{"formula": "Ba6Hf5S16", "sg": "I4/mmm", "xc": "r²SCAN+rVV10", "mh* (ab plane) [m0]": 1.0, "hole effective mass along [001] [m0]": 16}
{"formula": "K2AuBi", "sg": "Cmcm", "xc": "r²SCAN+rVV10", "hole effective mass along [001] [m0]": 1.1, "hole effective mass along the b axis [m0]": 1.4, "effective hole mass parallel to a [m0]": 2.1}
{"formula": "K2AgVSe4", "sg": "Fddd", "xc": "r²SCAN+rVV10", "effective hole mass parallel to a [m0]": 0.66, "hole effective mass along the b axis [m0]": 1.3, "hole effective mass along [001] [m0]": 2.2}
{"formula": "CsScF4", "sg": "Pmmn", "xc": "r2SCAN", "hole effective mass along [001] [m0]": 2.4, "hole effective mass along the b axis [m0]": 16, "effective hole mass parallel to a [m0]": 30}
{"formula": "Ba3TiO5", "sg": "I4/mcm", "xc": "r2SCAN", "mh* (ab plane) [m0]": 0.97}
{"formula": "RaEuBr4", "sg": "C2/c", "xc": "r²SCAN+rVV10", "hole effective mass along [001] [m0]": 33}
{"formula": "FeGeO3", "sg": "C2/c", "xc": "r²SCAN+U", "hole effective mass along [001] [m0]": 42}
{"formula": "CuMg3O4", "sg": "Cmmm", "xc": "r2SCAN", "effective hole mass parallel to a [m0]": 0.82, "hole effective mass along [001] [m0]": 2.5}
{"formula": "Y2MnN3", "sg": "Immm", "xc": "r2SCAN", "hole effective mass along the b axis [m0]": 0.76, "effective hole mass parallel to a [m0]": 0.83, "hole effective mass along [001] [m0]": 0.88}
{"formula": "RhF4", "sg": "Cmmm", "xc": "r²SCAN+rVV10", "hole effective mass along the b axis [m0]": 3.6, "effective hole mass parallel to a [m0]": 5.7, "hole effective mass along [001] [m0]": 6.9}
{"formula": "BaLa3Cr3TiO12", "sg": "Pmmm", "xc": "r²SCAN+U", "effective hole mass parallel to a [m0]": 2.8, "hole effective mass along the b axis [m0]": 7.2, "hole effective mass along [001] [m0]": 19}
{"formula": "K3Ag2HP4O14", "sg": "P-1", "xc": "r2SCAN", "effective hole mass parallel to a [m0]": 1.2}
{"formula": "LiI", "sg": "P6_3mc", "xc": "r²SCAN+rVV10", "mh* (ab plane) [m0]": 2.3, "hole effective mass along [001] [m0]": 1.5}
{"formula": "olivine-type NaHoGeO4", "xc": "r2SCAN", "hole effective mass along the b axis [m0]": 1.5, "hole effective mass along [001] [m0]": 4.8}
{"formula": "Y5Nb2O12", "sg": "C2/m", "xc": "r2SCAN", "hole effective mass along the b axis [m0]": 1.6, "hole effective mass along [001] [m0]": 15}
{"formula": "LaCuSnSe3", "sg": "P2_1/m", "xc": "r²SCAN+rVV10", "hole effective mass along a direction 15° from [10−1] [m0]": 0.74, "hole effective mass along the b axis [m0]": 0.89, "hole effective mass along a direction 14° from [101] [m0]": 0.99}